First-principles data

orthorhombic Al4ZrGeS10 in Amm2 | DFT-r2SCAN | lattice parameter a: 11.71 Å | b: 4.776 Å | lattice parameter c: 11.84 Å | theoretical density: 2.972 g/cm3 | mean nearest-neighbour distance: 2.371 Å | shortest Ge nearest-neighbour distance: 2.270 Å
Ba2Ru2O7 in Fd-3m, on the lattice of Ca2Ru2O7 | DFT-PBEsol | D(E) averaged from about 0.4 eV below to about 0.4 eV above EF: 0.644 states/eV per atom